DFT results

TiV2C2, (11-20) film, about 7 Å thick (on the ordered crystal's own axes), with Cr for the outermost Ti
functional: PBEsol
average DOS within approximately ±0.2 eV of the Fermi level: 0.726 states/eV per atom
spin polarisation near the Fermi level: 14.52 %
maximum local spin moment: 0.787 μB

RhPd5 in No. 65
functional: WC
average DOS within approximately ±0.2 eV of the Fermi level: 2.093 states/eV per atom

vanadium digermanide in No. 180, (11-20) face, 6.3-Å-thick slab
functional: PBEsol
average DOS within approximately ±0.2 eV of the Fermi level: 0.643 states/eV per atom

Nb2Au, (100) film, about 8 Å thick, with W for the outermost Nb
functional: r2SCAN
remark: doubtful: the average over energy may be far from the value at the Fermi level itself, and can even change the other way
average DOS within approximately ±0.2 eV of the Fermi level: 0.754 states/eV per atom

WIr2Ga, (110) slab, t ≈ 10 Å, outermost Ga atoms replaced with In
functional: HSE06
average DOS within approximately ±0.2 eV of the Fermi level: 0.451 states/eV per atom

ScRhPtIn, (100) slab, ca. 11 Å thick
functional: PBEsol
average DOS within approximately ±0.2 eV of the Fermi level: 0.434 states/eV per atom

YCo2Ge2 in I4/mmm, (100) surface, 5.8 Å film
functional: r2SCAN
remark: doubtful
average DOS within approximately ±0.2 eV of the Fermi level: 0.816 states/eV per atom

HfPt2Cu, (100) slab, ~8 Å slab cut parallel to {110} of the tetragonal parent structure, with Ag occupying the outermost Cu sites
functional: LDA
average DOS within approximately ±0.2 eV of the Fermi level: 0.774 states/eV per atom

PtAg3 in No. 139, (100) face, 6.1-Å-thick slab
functional: HSE06
average DOS within approximately ±0.2 eV of the Fermi level: 0.249 states/eV per atom

Pd7Cu5 in No. 12, (100) face, 7.2-Å-thick slab
functional: vdW-DF-cx
remark: doubtful: the cells may differ in a second way, such as a distortion that only some of them made, so their differences needn't come from the stated change
average DOS within approximately ±0.2 eV of the Fermi level: 1.422 states/eV per atom

MoSi2-type Au2Al in No. 139, (100) face, 11.7-Å-thick slab
functional: MVS
average DOS within approximately ±0.2 eV of the Fermi level: 0.241 states/eV per atom

Rh7Pt2 in No. 162, (10-10) face, 8.1-Å-thick slab
functional: PBEsol
average DOS within approximately ±0.2 eV of the Fermi level: 1.789 states/eV per atom

LaRhGa, (10-10) slab, ~12 Å thick, indexed on the ordered crystal's axes
functional: HSE06
average DOS within approximately ±0.2 eV of the Fermi level: 0.589 states/eV per atom

YSc2PtGa3Ge2 in No. 38, (010) face, 5.9-Å-thick slab
functional: PBEsol
average DOS within approximately ±0.2 eV of the Fermi level: 0.383 states/eV per atom

europium dicarbide in No. 139
functional: SCAN+rVV10
average DOS within approximately ±0.2 eV of the Fermi level: 1.617 states/eV per atom
average electron speed at the Fermi level: 0.886 10⁵ m/s
spin polarisation near the Fermi level: 93.38 %
maximum local spin moment: 6.445 μB

Ag2Cu3, (101) slab, t ≈ 8 Å, outermost Ag atoms replaced with Ir
functional: PBEsol
average DOS within approximately ±0.2 eV of the Fermi level: 0.588 states/eV per atom

NbPtS2Se2 in No. 6, 2D sheet, number of layers: 1
functional: PBEsol
average DOS within approximately ±0.2 eV of the Fermi level: 0.588 states/eV per atom

VCr3 in Cmcm
functional: optPBE-vdW
average DOS within approximately ±0.2 eV of the Fermi level: 0.583 states/eV per atom

RuIrCuAl in No. 99, (110) face, 6.1-Å-thick slab
functional: r²SCAN+D3(BJ)
average DOS within approximately ±0.2 eV of the Fermi level: 0.928 states/eV per atom

YNbN2 in No. 62, (100) face, 14.0-Å-thick slab
functional: AM05
average DOS within approximately ±0.2 eV of the Fermi level: 0.343 states/eV per atom

MgHf4N5 in No. 87, (001) face, 8.9-Å-thick slab
functional: HSE06
average DOS within approximately ±0.2 eV of the Fermi level: 0.137 states/eV per atom

D03 Fe3Ge, (110) face, 4.0-Å-thick slab
functional: MGGAC
average DOS within approximately ±0.2 eV of the Fermi level: 0.772 states/eV per atom
spin polarisation near the Fermi level: -65.32 %
maximum local spin moment: 3.023 μB

VPt2S4Te2 in No. 12, 2D sheet, 2 monolayers
functional: LDA
average DOS within approximately ±0.2 eV of the Fermi level: 0.297 states/eV per atom
maximum local spin moment: 1.082 μB

Ba2IrO4 in No. 139, (001) face, 6.6-Å-thick slab
functional: LDA
average DOS within approximately ±0.2 eV of the Fermi level: 0.549 states/eV per atom

SrSb2 in No. 11, (110) face, 12.7-Å-thick slab
functional: r2SCAN
average DOS within approximately ±0.2 eV of the Fermi level: 0.453 states/eV per atom

Fe3Pt2Pd, (101) slab, approximately 10 Å in thickness, {301}-oriented with respect to the parent tetragonal axes
functional: HSE06
average DOS within approximately ±0.2 eV of the Fermi level: 0.382 states/eV per atom
spin polarisation near the Fermi level: -37.18 %
maximum local spin moment: 3.498 μB

CaC6 in No. 166, (10-10) face, 6.2-Å-thick slab
functional: r2SCAN
remark: doubtful
average DOS within approximately ±0.2 eV of the Fermi level: 0.237 states/eV per atom

Ba2PtAuAl4 in No. 38, (010) face, 4.3-Å-thick slab
functional: PBEsol
average DOS within approximately ±0.2 eV of the Fermi level: 0.634 states/eV per atom

BaLaTe2 in No. 166, (11-20) face, 11.6-Å-thick slab
functional: r2SCAN
remark: doubtful
average DOS within approximately ±0.2 eV of the Fermi level: 0.562 states/eV per atom

Ca2Pt2Cd in No. 71, (010) face, 11.6-Å-thick slab
functional: BEEF-vdW
average DOS within approximately ±0.2 eV of the Fermi level: 0.407 states/eV per atom

Ni5Si in No. 65, (010) face, 5.1-Å-thick slab
functional: LDA+SOC
average DOS within approximately ±0.2 eV of the Fermi level: 1.229 states/eV per atom
maximum local spin moment: 0.306 μB
max. abs. orbital moment on a single atom: 0.022 μB

FeCo2 in No. 12, (110) face, 13.6-Å-thick slab
functional: r2SCAN
average DOS within approximately ±0.2 eV of the Fermi level: 0.652 states/eV per atom
spin polarisation near the Fermi level: -59.20 %
maximum local spin moment: 3.165 μB